LiLa₂ZnIn₂ (P6̄m2) | PET-OMat-S (machine-learned potential) (remark: without LO-TO splitting) | maximum zone-center phonon frequency (no LO-TO splitting): 353 1/cm
SrCaO₂ (R3̄m) | PBE (remark: without LO-TO splitting) | maximum zone-center phonon frequency (no LO-TO splitting): 438 1/cm